PBE+U gives GdFe4C (#191) a magnetization M of 0.03 Bohr magnetons per atom.
PBE gives Ti4V4CN7 (Amm2) (remark: doubtful) a magnetization M of 0.11 Bohr magnetons per atom.
PBEsol predicts that Sr2VTaO6 (#123) has a magnetization M of 0.19 Bohr magnetons per atom.
PBE+D3(BJ) predicts that VSeClBr (#44) (fixed VSClBr cell) has a magnetization M of 0.26 Bohr magnetons per atom.
PBE+U predicts that Rb3Cr5O9 (#157) has a magnetization M of 0.88 Bohr magnetons per atom.
r2SCAN gives LiFeSb (#129) a magnetization M of 0.93 Bohr magnetons per atom.
r2SCAN gives MoReS2Se2 (P3m1) a magnetization M of 0.13 Bohr magnetons per atom.
PBEsol predicts that K2NiF4-type Sr2MnO4 (ε = +2% along [110], all other strain components zero) has a magnetization M of 0.00 Bohr magnetons per atom.
PBEsol gives FeCo2Pt (#10) (+1.12% shear deformation between [010] and [100]) a magnetization M of 1.60 Bohr magnetons per atom.
PBE gives CrWN2 (#187) (remark: not the ground state) a magnetization M of 0.37 Bohr magnetons per atom.
r2SCAN gives PdFeZn2 (#123) a magnetization M of 0.63 Bohr magnetons per atom.
PBE gives CoAgAl2 (#123) a magnetization M of 0.13 Bohr magnetons per atom.